First-principles data

| compound | space group | system | functional | frequency at which the normalised accumulated lattice thermal conductivity for 100 nm crystallites reaches 50% [1/cm] | frequency at which the normalised accumulated lattice thermal conductivity for 100 nm crystallites reaches 90% [1/cm] |
|---|---|---|---|---|---|
| Sm4O4Se3 | Amm2 | absolute temperature 300 K | DFT (r2SCAN) | 71 | 353 |
| barium strontium manganese sulfide (BaSrMnS3) | Pnma | absolute temperature 300 K | r2SCAN+rVV10 | 56 | 127 |
| chalcopyrite CdSiSb2 | - | absolute temperature 300 K | r2SCAN+rVV10 | 49 | 116 |
| NiGeO3 | R-3 | absolute temperature 300 K | r2SCAN+U | 120 | 251 |
| AgGeSbO5 | C2/c | absolute temperature 600 K | DFT (r2SCAN) | 92 | 408 |
| rubidium lithium cobalt hydride (Rb2LiCoH6) | P-3m1 | absolute temperature 300 K | DFT (r2SCAN) | 72 | 199 |
| barium cobalt vanadium oxide (BaCoV2O8) | P-3 | absolute temperature 600 K | r2SCAN+U | 83 | 444 |
| Al2O3 | Pbca | at 600 K | DFT (r2SCAN) | 169 | 440 |